Simulation summary

added carbon atom in amorphous W64B20N16, averaged over cells, excluding ZPE
functional: RPBE on rescaled r²SCAN geometries
remark: not checked against measurements; a cell of the glass isn't fully settled; the settled glass's own saddles weren't calculated, which makes the barrier unsure; an unconverged hop may be higher; a site's energy may be too low, if the glass itself settled; a most stable site has a host atom moved to another place, and a lower one may have been missed; for H in metallic glasses such barriers are mostly above the measured ones; a learned potential made the glass
E_a for diffusion: 2.55 eV

added oxygen atom in amorphous Cu50Zr50, highest transition state along the easiest infinite diffusion path in a single cell, Zr neighbor distances 1.98/2.03/2.05 Å, no ZPVE
functional: r2SCAN
remark: not checked against measurements; a site's energy may be too low, if the glass itself settled; a most stable site has a host atom moved to another place, and a lower one may have been missed; for H in metallic glasses such barriers are mostly above the measured ones; a learned potential made the glass
E_a for diffusion: 1.98 eV

added carbon atom in amorphous Mo2C, one supercell, at the highest saddle point of the lowest-barrier percolating path, neighbors C 1.41, Mo 2.02, Mo 2.11, Mo 2.22, Mo 2.32, Mo 2.46 Å, no zero-point energy
functional: r2SCAN
remark: not checked against measurements; a most stable site has a host atom moved to another place, and a lower one may have been missed; exchange with the host's own atoms wasn't searched, and may be easier; for H in metallic glasses such barriers are mostly above the measured ones; a learned potential made the glass
E_a for diffusion: 2.69 eV

added fluorine atom in amorphous Ta36Si14N50, averaged over cells, excluding ZPE
functional: RPBE on rescaled r²SCAN geometries
remark: not checked against measurements; a cell of the glass isn't fully settled; the settled glass's own saddles weren't calculated, which makes the barrier unsure; a most stable site has a host atom moved to another place, and a lower one may have been missed; for H in metallic glasses such barriers are mostly above the measured ones; a learned potential made the glass
E_a for diffusion: 2.61 eV